DFT results

| crystal | symmetry | case | functional | minimum carbon–nitrogen separation within the combined coordination environment of C and its starting site [Å] | C–N stretching force constant for the nearest N among the neighbors of C and of its initial site [eV/Å²] | length of each of the 2nd through 3rd shortest C–N contacts, counting neighbors of C and of its unrelaxed position [Å] | spring constant for stretching between carbon and each of the 2nd through 3rd closest nitrogen atoms adjacent to it or to its initial position [eV/Å²] | minimum carbon–boron separation within the combined coordination environment of C and its starting site [Å] | C–B stretching force constant for the nearest B among the neighbors of C and of its initial site [eV/Å²] |
|---|---|---|---|---|---|---|---|---|---|
| BN | F-43m | C on B's site, charge -1, C relaxed off the site | DFT-PBEsol | 1.47 | 18.3 | 1.48 | 15.0 | 1.66 | 7.0 |